First-principles data

formula; symmetry; measured; theory; result
diamond (C); -; Poisson's ratio = 0.07 (diamond, indenter), Knoop hardness = 8820 kgf/mm² (diamond, 110 g load), longitudinal speed of sound = 17.5 km/s (diamond), transverse speed of sound = 12300 m/s (diamond), Debye temperature = 1860 K (diamond, approximate value); GGA-PBE; "Poisson's ratio (Hill) 0.067; empirical Vickers hardness estimate 78.98 GPa; longitudinal wave speed cL in a polycrystal 17.98 km s⁻¹; transverse acoustic velocity vT in polycrystalline form 12.25 km s⁻¹; θD from elastic constants 2223 K"
SrCaZr2O6; P4/mmm; -; GGA-PBEsol; "density 4.866 g cm⁻³; mean nearest-neighbor separation 2.218 Å; a-axis length 4.108 Å; length of lattice vector c 8.214 Å; average nearest-neighbor distance at the 6-coordinate Zr site 2.054 Å"
GaAl6SbAs6; Cm, monoclinic; -; HSE06@PBE; theoretical E_gap 1.72 eV
Ni3Cu3InBi; Pm, monoclinic; -; GGA-PBEsol; DOS within ~0.2 eV of EF 0.531 states/eV per atom
Cd2TeS; P4/mmm, tetragonal; -; rev-vdW-DF2; "second-order elastic constant C33 110.3 GPa; second-order elastic constant C44 22.49 GPa; Poisson's ratio (Hill) 0.297; longitudinal wave speed cL in a polycrystal 3.872 km s⁻¹; transverse acoustic velocity vT in polycrystalline form 2.080 km s⁻¹; θD from elastic constants 236.8 K"
BeGeS3; R3m, rhombohedral; -; PBE+D3(BJ); "density 3.179 g cm⁻³; mean nearest-neighbor separation 2.240 Å; a-axis length 3.422 Å; length of lattice vector c 27.48 Å; average nearest-neighbor distance at the 3-coordinate Be site 1.976 Å"
Al2AsBi; R3m; -; PET-OMAD-S (machine-learned potential); cell volume per atom 27.1 Å³/atom
Ti2C; Fd-3m; -; LDA; cell volume per atom 12.7 Å³/atom